Relaxed structures from a DFT study of interstitial O near the interface of SiO2 on GaN(1-100)

They can include metastable forms and reference structures, such as a clean host or a free molecule. Learned potentials proposed many of the starting structures, and made any amorphous part.

A periodic cell (Ga160H8N160O141Si70), relaxed in HSE06:
539
Lattice="12.7344 10.3688 0 -12.7344 10.3688 0 -0.7418 0.9081 25.2844" pbc="T T T"
N -1.837 4.711 0.42
N -1.838 15.076 0.419
Ga -1.825 2.737 0.597
Ga 1.387 8.047 0.641
N -11.267 10.049 0.609
N 1.469 10.036 0.618
Ga -1.827 13.103 0.598
N 4.576 15.21 0.635
Ga 1.4 18.426 0.609
Ga 1.408 2.808 0.701
N -5.02 4.615 0.702
N 1.401 4.758 0.687
N 4.584 4.848 0.679
Ga -1.804 7.943 0.66
Ga -4.999 8.024 0.698
Ga 7.743 8.025 0.699
N -1.881 9.897 0.653
N 10.858 9.897 0.656
Ga 1.407 13.164 0.687
N -5.018 14.985 0.714
N 1.399 15.118 0.67
Ga -1.795 18.31 0.653
Ga -8.181 8.063 0.808
Ga 4.554 8.07 0.83
N -8.109 10.018 0.836
N 4.626 10.021 0.836
Ga -8.136 13.258 0.823
Ga 4.596 13.252 0.805
N -5.036 9.993 0.911
N 7.704 9.995 0.907
Ga -5 13.071 0.949
Ga 7.735 13.07 0.938
Ga -0.21 0.247 1.503
Ga -3.396 5.369 1.543
Ga -0.253 5.431 1.477
Ga -0.214 10.613 1.502
Ga -3.389 15.737 1.547
Ga -0.247 15.798 1.469
N -0.221 2.196 1.579
Ga 2.968 5.488 1.617
N -3.397 7.317 1.626
N -0.196 7.381 1.605
N -0.221 12.562 1.575
Ga 2.97 15.853 1.596
N -3.385 17.686 1.623
N -0.178 17.751 1.587
Ga -6.563 5.43 1.654
Ga 6.183 5.434 1.676
N -6.575 7.373 1.689
N 2.921 7.428 1.689
N 6.169 7.377 1.694
Ga -3.386 10.587 1.725
Ga 9.352 10.588 1.724
Ga -9.744 10.658 1.699
Ga 2.991 10.658 1.699
N -3.327 12.53 1.728
N 9.407 12.531 1.723
N -9.749 12.608 1.693
N 2.985 12.607 1.685
N 2.923 17.796 1.675
Ga -6.584 10.641 1.844
Ga 6.154 10.644 1.838
N -6.615 12.579 1.843
N 6.118 12.581 1.833
N -0.226 15.159 3.348
Ga -0.224 2.825 3.418
N -3.391 4.777 3.413
N -0.233 4.787 3.352
N 2.971 4.811 3.448
Ga -0.211 8.011 3.43
N -0.208 9.976 3.378
Ga -0.222 13.196 3.415
N -3.38 15.147 3.418
N 2.973 15.183 3.435
Ga -0.198 18.378 3.423
N -0.203 20.342 3.377
Ga -3.363 2.825 3.517
Ga 2.969 2.855 3.512
Ga -9.79 8.027 3.504
Ga -6.577 8.001 3.526
Ga -3.391 7.974 3.461
Ga 2.942 8.031 3.511
Ga 6.167 8.005 3.526
Ga 9.359 7.974 3.461
N -3.384 9.932 3.525
N 9.355 9.932 3.524
N -9.766 9.984 3.503
N 2.968 9.988 3.505
Ga -3.359 13.194 3.522
Ga 2.968 13.228 3.503
N -6.573 15.172 3.508
N 6.152 15.174 3.493
N -6.584 9.95 3.614
N 6.153 9.954 3.61
Ga -6.58 13.222 3.616
Ga 6.151 13.225 3.606
Ga -1.796 5.42 4.34
Ga 1.347 5.43 4.338
Ga -1.783 15.79 4.345
Ga 1.354 15.799 4.339
N -1.775 2.18 4.406
N 1.356 2.204 4.378
Ga -4.967 5.423 4.389
Ga 4.551 5.444 4.402
N -8.194 7.389 4.427
N -4.974 7.367 4.421
N -1.789 7.37 4.38
N 1.351 7.381 4.405
N 4.546 7.389 4.415
N 7.774 7.368 4.413
Ga -11.38 10.617 4.373
Ga -1.774 10.596 4.379
Ga 1.352 10.623 4.37
Ga 10.965 10.592 4.379
N -4.954 12.556 4.449
N -1.77 12.553 4.41
N 1.358 12.579 4.378
N 7.777 12.559 4.445
Ga -4.955 15.792 4.392
Ga 4.548 15.813 4.401
N -1.772 17.739 4.385
N 1.359 17.75 4.413
Ga -8.192 10.616 4.462
Ga -4.963 10.596 4.456
Ga 4.543 10.621 4.456
Ga 7.775 10.6 4.451
N -8.194 12.57 4.459
N 4.539 12.575 4.455
Ga -1.798 2.825 6.23
Ga 1.36 2.83 6.215
N -4.977 4.785 6.229
N -1.811 4.781 6.187
N 1.356 4.787 6.185
N 4.562 4.791 6.234
Ga -1.796 8.009 6.217
Ga 1.362 8.018 6.233
Ga 7.77 8.01 6.245
N -11.365 9.97 6.212
N -1.789 9.964 6.219
N 1.364 9.975 6.208
N 10.952 9.96 6.22
Ga -1.793 13.199 6.236
Ga 1.363 13.206 6.216
N -4.962 15.15 6.228
N -1.793 15.155 6.197
N 1.366 15.161 6.191
N 4.558 15.165 6.238
Ga -1.774 18.374 6.229
Ga 1.373 18.384 6.249
Ga -8.188 8.015 6.269
Ga -4.981 8.008 6.258
Ga 4.552 8.018 6.25
N -8.187 9.965 6.276
N -4.975 9.959 6.277
N 4.547 9.969 6.269
N 7.763 9.962 6.271
Ga -8.18 13.206 6.273
Ga -4.963 13.197 6.271
Ga 4.553 13.213 6.271
Ga 7.766 13.2 6.268
N -0.219 2.183 7.144
Ga -3.384 5.418 7.149
Ga -0.232 5.421 7.124
Ga 2.948 5.427 7.117
N 6.159 7.374 7.136
Ga -0.211 10.609 7.149
N -9.785 12.557 7.138
N 2.95 12.566 7.143
Ga -6.561 15.792 7.135
Ga -0.214 15.793 7.146
Ga 2.952 15.8 7.138
N -6.588 7.376 7.17
N -3.375 7.37 7.154
N -0.218 7.373 7.162
N 2.951 7.379 7.16
Ga -9.786 10.603 7.162
Ga -6.583 10.601 7.164
Ga -3.373 10.603 7.158
Ga 2.946 10.611 7.152
Ga 6.153 10.609 7.153
Ga 9.366 10.602 7.154
N -6.569 12.558 7.159
N -3.375 12.559 7.183
N -0.214 12.563 7.153
N 6.162 12.566 7.16
N 9.355 12.558 7.179
Ga -3.372 15.787 7.151
Ga 6.163 15.794 7.152
N -3.364 17.739 7.151
N -0.196 17.744 7.2
N 2.953 17.751 7.202
Ga -0.205 20.967 7.153
N 2.95 4.781 8.946
Ga -0.233 2.822 8.967
N -3.391 4.778 8.99
N -0.248 4.777 8.959
Ga -6.591 8.009 9.01
Ga -3.372 8.011 8.985
Ga -0.214 8.015 8.998
Ga 2.951 8.02 9.001
Ga 6.158 8.013 8.963
N -9.777 9.96 8.989
N -6.587 9.959 8.987
N -3.383 9.967 8.989
N -0.211 9.965 8.978
N 2.952 9.966 8.977
N 6.146 9.964 8.972
N 9.354 9.966 8.984
Ga -9.777 13.191 8.959
Ga -6.565 13.198 8.986
Ga -3.389 13.197 9.022
Ga -0.225 13.203 8.979
Ga 2.959 13.207 8.966
Ga 6.164 13.208 8.989
Ga 9.34 13.197 9.017
N -3.376 15.147 8.992
N -6.552 15.15 8.969
N -0.22 15.16 8.989
N 2.955 15.164 8.971
N 6.168 15.16 8.991
Ga -3.359 18.379 8.981
N -0.205 20.324 8.985
Ga -0.178 18.377 9.052
Ga 2.958 18.385 9.059
N 1.363 2.157 9.84
Ga 1.345 5.431 9.849
Ga 4.565 5.424 9.828
N 7.764 7.354 9.846
N -1.804 2.191 9.935
Ga -4.969 5.4 9.937
Ga -1.817 5.406 9.941
N -4.972 7.354 9.865
N -1.788 7.361 9.94
N 4.561 7.376 9.89
Ga -11.355 10.565 9.931
Ga -8.183 10.58 9.908
Ga -4.995 10.616 9.88
Ga -1.789 10.604 9.908
Ga 1.376 10.588 9.92
Ga 4.548 10.597 9.889
Ga 7.737 10.619 9.865
Ga 10.947 10.601 9.903
N -8.169 12.538 9.852
N 1.368 12.549 9.856
N -1.799 12.565 9.941
N 4.564 12.555 9.862
N 7.738 12.575 9.947
Ga -4.963 15.768 9.923
Ga 1.371 15.818 9.909
Ga 4.558 15.805 9.88
N -1.779 17.728 9.944
N -8.183 7.387 9.987
N 1.363 7.379 9.952
N -4.993 12.573 9.952
Ga -1.804 15.775 9.951
N 1.401 17.765 10.08
Ga 1.354 2.838 11.615
N 1.315 4.786 11.648
N 4.579 4.772 11.624
Ga 7.772 8.028 11.632
Ga -8.172 13.192 11.649
Ga 1.378 13.228 11.64
Ga -4.957 8.024 11.653
Ga 4.602 8.031 11.72
N -1.785 9.944 11.719
N 1.381 9.931 11.739
N 10.952 9.945 11.716
N -8.203 9.961 11.736
N -5.008 9.971 11.68
N 4.536 9.958 11.705
N 7.72 9.972 11.662
Ga 4.55 13.205 11.668
N 1.362 15.194 11.715
N 4.562 15.164 11.681
Ga -1.798 2.842 11.771
N -4.952 4.769 11.795
N -1.844 4.788 11.795
Ga -1.782 7.993 11.769
Ga 1.338 8.002 11.82
N -11.343 9.934 11.762
Ga -5.019 13.199 11.813
Ga -1.791 13.209 11.78
Ga 7.709 13.197 11.81
N -4.948 15.143 11.784
N -1.83 15.159 11.805
Ga -1.771 18.367 11.764
Ga -8.155 8.023 11.853
Ga 1.418 18.381 12.016
Ga 2.957 5.342 12.515
N -9.791 12.624 12.515
N 2.949 12.58 12.518
N -0.173 2.134 12.616
N -6.479 7.327 12.617
N 3.005 7.292 12.621
N 6.227 7.335 12.588
Ga -3.402 10.571 12.598
Ga 9.326 10.577 12.575
N -3.397 12.507 12.641
N -0.164 12.506 12.618
N 9.335 12.508 12.631
Ga -6.598 15.746 12.621
N -3.411 17.787 12.63
Ga -0.217 5.363 12.717
N -3.409 7.403 12.651
Ga -6.595 10.54 12.672
Ga -0.199 10.532 12.691
Ga 6.13 10.544 12.651
Ga -9.774 10.633 12.727
Ga 2.962 10.582 12.726
N -6.644 12.505 12.728
N 6.092 12.504 12.725
Ga -0.211 15.731 12.745
Ga 6.147 15.737 12.657
Ga 2.984 15.772 12.654
Ga -0.205 20.906 12.692
Ga -3.401 5.421 12.826
Ga -3.398 15.806 12.809
N -0.228 7.316 12.873
N -0.236 17.687 12.901
N 3.109 17.731 13.106
H -3.367 12.781 13.623
H 9.362 12.775 13.615
O 2.862 7.773 13.97
O 2.867 4.533 14.108
Si -9.85 13.307 14.143
O 2.885 14.803 14.149
Si 0.028 2.771 14.239
O -0.224 4.346 14.225
Si 6.382 7.974 14.23
O -6.619 9.53 14.192
O 6.09 9.537 14.17
O -3.53 9.752 14.192
O 9.182 9.774 14.173
H -9.846 10.309 14.211
H 2.965 10.323 14.229
Si 0.043 13.128 14.247
Si 2.898 13.218 14.158
O -0.183 14.707 14.246
O -6.734 14.791 14.156
O 6.003 14.766 14.186
Si -3.505 18.551 14.232
Si -6.342 7.96 14.261
Si -3.482 8.159 14.259
O -0.219 9.602 14.262
Si -6.983 13.228 14.323
Si 5.763 13.198 14.336
O -0.22 19.973 14.264
Si -0.53 8.055 14.506
Si -0.58 18.437 14.507
O -3.353 4.995 14.61
O -3.311 15.412 14.592
O 1.512 2.368 14.777
O 1.511 12.665 14.784
O 4.277 12.723 14.82
O -8.481 12.798 14.81
O -4.882 7.599 14.891
O 7.84 7.611 14.853
O -2.082 7.714 14.915
Si 3.646 17.843 14.885
O -2.126 18.113 14.92
O -7.51 7.079 14.951
O 5.288 7.066 14.99
O -1.056 1.917 15.073
O -1.078 12.314 15.071
Si 3.781 7.506 15.31
O 6.669 12.509 15.448
O -6.101 12.545 15.454
O -9.044 8.909 15.68
O 0.222 7.395 15.779
O 2.858 16.81 15.838
O 0.156 17.751 15.76
O 3.907 8.939 16.044
Si -3.412 4.679 16.187
O 3.106 6.388 16.226
Si -3.411 15.1 16.165
O -4.868 14.524 16.531
Si -1.359 2.288 16.611
O -2.369 3.512 16.586
Si -1.385 12.696 16.605
O -2.376 13.937 16.592
O 7.878 14.465 16.612
Si -5.512 13.099 16.847
Si 7.283 12.998 16.852
O 8.321 11.806 17.085
O -4.538 11.881 17.182
O 0.026 2.746 17.29
O -3.118 5.853 17.257
Si -8.843 9.154 17.286
O -0.002 13.12 17.307
O -3.168 16.269 17.254
Si 0.145 7.591 17.4
O -1.994 11.428 17.389
O 10.817 11.386 17.441
Si 0.087 17.942 17.38
Si 2.781 16.774 17.468
O 0.498 9.152 17.63
Si 3.964 9.219 17.629
O -9.95 10.281 17.646
O 0.393 19.513 17.6
Si 2.846 6.452 17.819
O 2.853 10.358 17.908
O 1.24 16.942 17.925
O 1.256 6.601 18.05
O -9.111 7.699 17.96
O -7.455 9.624 18
O 6.336 13.094 18.137
O -6.498 13.358 18.086
O 3.406 15.452 18.147
O -1.243 7.305 18.153
Si 9.387 11.44 18.202
Si -3.393 11.476 18.199
O -1.265 17.638 18.187
O 3.62 7.785 18.32
O 5.359 9.666 18.299
O 3.473 5.161 18.533
Si -11.298 9.977 18.49
Si -2.6 6.555 18.61
Si 1.437 10.006 18.614
Si -2.646 16.926 18.627
Si 0.429 2.498 18.831
O -3.707 10.052 18.805
Si 0.407 12.889 18.85
O 8.994 10.064 18.874
O -3.772 7.54 19.112
O -11.933 11.324 19.064
O 0.719 11.337 19.113
O 1.668 13.79 19.142
O -3.804 17.924 19.149
O 1.658 3.435 19.15
O -3.313 12.63 19.329
O 9.43 12.627 19.305
O 4.187 13.219 19.427
Si 3.109 14.402 19.353
Si 3.092 3.957 19.544
O -8.586 13.122 19.506
Si -7.087 9.852 19.589
Si -6.99 12.923 19.554
Si 5.75 12.897 19.616
O 1.854 19.381 19.69
O -0.775 2.941 19.789
Si -4.171 8.915 19.83
O 1.795 9.059 19.847
O -6.637 11.383 19.821
O -0.789 13.353 19.811
O -2.282 5.642 19.935
Si 8.582 8.92 19.917
Si 5.653 9.843 19.9
O -2.348 15.986 19.936
O -5.787 8.972 20.03
O 5.96 11.401 20.165
O 6.997 9.009 20.276
Si -2.148 2.418 20.43
Si -2.151 12.787 20.446
O -8.403 9.593 20.516
O 6.446 13.841 20.733
Si -9.794 8.809 20.845
O 4.327 9.428 20.755
O -6.329 13.784 20.762
O 3.113 15.092 20.802
O 3.337 17.64 20.943
O 3.165 7.114 20.976
Si 2.882 8.693 20.966
O -1.85 11.303 20.976
O 10.867 11.311 20.986
O 3.061 4.514 21.05
O -4.557 5.4 21.163
O -3.31 9.113 21.204
O 9.501 9.077 21.248
O -4.616 15.735 21.168
O 5.481 16.21 21.235
Si -2.962 5.122 21.32
O 5.392 5.772 21.27
Si -3.015 15.469 21.327
O -2.664 3.534 21.468
O -2.694 13.887 21.49
Si 6.713 15.202 21.545
Si 3.884 16.278 21.537
Si 3.802 5.809 21.63
Si -6.076 15.162 21.565
O -0.692 8.988 21.801
Si -2.028 9.925 21.798
O -0.626 19.399 21.775
Si -1.979 20.303 21.818
O -10.634 9.208 22.152
O 2.046 9.057 22.284
O -2.378 5.784 22.714
O -2.416 16.144 22.707
Si 0.545 9.257 22.849
Si 0.622 19.699 22.797
O -12.403 10.91 23.121
O 3.488 16.168 23.113
O 3.45 5.778 23.212
O 0.313 10.851 23.151
O -6.035 15.061 23.188
O 6.722 15.065 23.166
O -2.217 10.431 23.313
O 10.554 10.43 23.335
O -4.523 11.049 23.838
O 8.225 11.049 23.835
O -7.305 11.087 23.899
O 5.434 11.078 23.898
O -10.099 11.289 23.864
O 2.634 11.266 23.855
O -4.459 6.617 23.96
O -4.469 16.992 23.971
Si -2.854 6.476 24.11
O -7.102 6.821 24.139
Si -2.863 16.841 24.109
O 5.625 6.825 24.155
O 0.477 8.404 24.211
O 0.579 18.832 24.152
Si -5.829 5.864 24.259
Si -2.991 11.41 24.295
Si 9.756 11.41 24.298
Si -11.631 11.685 24.276
Si 1.101 11.651 24.277
Si -5.837 16.235 24.271
O -2.636 2.604 24.373
O 0.792 2.875 24.381
Si 4.041 6.633 24.427
O -2.306 7.936 24.382
O -2.643 12.971 24.373
O 0.787 13.212 24.374
Si 4.043 16.994 24.374
O -2.284 18.292 24.377
O -9.251 8.103 24.529
H -5.706 8.742 24.467
H 7.036 8.744 24.468
Si 6.869 11.544 24.548
Si -8.696 11.688 24.517
Si 4.036 11.675 24.509
O 3.479 8.109 24.558
Si -5.872 11.547 24.555
O -8.644 13.279 24.567
O 4.081 13.267 24.551
O -5.775 13.117 24.671
O 6.957 13.116 24.66
H 0.694 6.006 25.008
H 0.691 16.361 24.99
